Computed values

- RbBr(100) on top of HoN(100), lattice match 2: r²SCAN+rVV10 ideal work of separation (W_sep) 0.320 J m⁻², shortest nearest-neighbour distance across the interface 3.29 Å, interface dipole -0.866 eV
- HfS2(0001) on top of rhombohedral InSe(0001): r²SCAN+rVV10 ideal work of separation (W_sep) 0.239 J m⁻², shortest nearest-neighbour distance across the interface 3.49 Å, interface dipole 0.0967 eV